DFT results

crystal, symmetry, theory, result
Ca2 In1 O6 Ru1, P2₁/c, DFT (r2SCAN), maximum integrated spin magnetization within an atomic sphere 1.59 μB; relative energy of the lowest-lying non-altermagnetic spin structure (lowest altermagnet taken as zero) -2.3 meV per magnetic atom
Br6 Cr1 K2 Li1, P-3m1, r²SCAN+U+rVV10 shifted to the HSE06 gap, photon energy hν at the 1 per micron onset of direct absorption 3.41 eV; calculated onset–gap separation (E_onset − E_gap) 0.41 eV; photon energy hν at the 10 per micron onset of direct absorption 3.49 eV; α at 589 nm (direct transitions only) 0.00 per μm; ideal PCE at 0.5 μm absorber thickness (direct transitions only) 1.6 %
Ag1 Ga5 Ti4, P4/mmm, DFT (r2SCAN), average Bader volume per Ti atom 11.9 Å^3; average Bader volume per Ag atom 17.4 Å^3; average Bader volume per Ga atom 18.3 Å^3
Li2GaMoF8, Cmmm, hybrid DFT (HSE06), max. abs. magnetic moment per Mo atom (within atomic spheres) 1.69 μB
O10 Sr4 Zr3, Pbca, DFT (r2SCAN), average Bader volume per Sr atom 16.9 Å^3; average Bader volume per Zr atom 9.9 Å^3; average Bader volume per O atom 15.0 Å^3
Co1 Cr1 P2 Sr1, I-4m2, DFT (r2SCAN), Sr 4d PDOS at EF (states/eV/Sr atom) 0.16; Cr 3d PDOS at EF (states/eV/Cr atom) 0.44; Co 3d PDOS at EF (states/eV/Co atom) 0.89; P 3p PDOS at EF (states/eV/P atom) 0.23
C1 La3 Sb1, P6₃/mmc, r²SCAN+rVV10, "antimony 5s band centre (filled states only, Fermi level at zero) -9.36 eV; n(Sb 5p) per atom summed over filled states 3.7; antimony 5p band centre (filled states only, Fermi level at zero) -2.65 eV"
La5Zn2Sn, I4/mcm, DFT (r2SCAN), "n(La 5d) per atom summed over filled states 2.4; lanthanum 5d band centre (filled states only, Fermi level at zero) -1.24 eV; n(La 4f) per atom summed over filled states 0.1; lanthanum 4f band centre (filled states only, Fermi level at zero) -0.79 eV; n(Zn 3d) per atom summed over filled states 9.9; zinc 3d band centre (filled states only, Fermi level at zero) -7.10 eV"